{"formula": "a free-standing (110) film of 8 cation layers cut from cubic (Fm-3m) ZrO2", "case": "with 3 H2O taken up on each face per 36 Å² cell", "xc": "r2SCAN+rVV10", "remark": "not checked against measurements; the film left that phase as it relaxed, and what it became depends on the search; some molecules are loosely bound and turn easily; sensitive to the arrangement of H", "relative change in interlayer spacing from the bulk value for cation layers 1 and 2 (layer 1 at the face with the higher vacuum level) [%]": -7.7, "relative change in interlayer spacing from the bulk value for cation layers 2 and 3 (layer 1 at the face with the higher vacuum level) [%]": 13.2, "relative change in interlayer spacing from the bulk value for cation layers 3 and 4 (layer 1 at the face with the higher vacuum level) [%]": -8.0, "relative change in interlayer spacing from the bulk value for cation layers 4 and 5 (layer 1 at the face with the higher vacuum level) [%]": 13.2, "relative change in interlayer spacing from the bulk value for cation layers 5 and 6 (layer 1 at the face with the higher vacuum level) [%]": -7.8, "relative change in interlayer spacing from the bulk value for cation layers 6 and 7 (layer 1 at the face with the higher vacuum level) [%]": 12.5}
{"formula": "substrate-free Hf₀.₅Zr₀.₅O₂ film with a thickness of 5 cation layers, cut parallel to the (010) plane of the polar Pca21 crystal", "case": "adsorbate-free, polar along c, Hf and Zr ordered in alternate layers", "xc": "r2SCAN+rVV10", "remark": "this method missed its lab check; it may have no barrier to the lower form; only metastable", "relative change in interlayer spacing from the bulk value for cation layers 1 and 2 (layer 1 at the face with the higher vacuum level) [%]": -1.7, "relative change in interlayer spacing from the bulk value for cation layers 2 and 3 (layer 1 at the face with the higher vacuum level) [%]": 8.0, "relative change in interlayer spacing from the bulk value for cation layers 3 and 4 (layer 1 at the face with the higher vacuum level) [%]": -0.1}